HISS gives H_i near the a-HfO2/a-In3GaZn2O8 interface (depth of 3.0 Å in amorphous In3GaZn2O8 from interface 1, 1 O neighbor(s) in charge state +1, 1 Hf and 1 Zn neighbor(s) in charge state -1) (remark: one site in one model; one charge is only metastable; the same calculation in HSE06 missed its lab check) a (+1/0) charge transition level above the VBM of amorphous In3GaZn2O8 of 5.89 eV.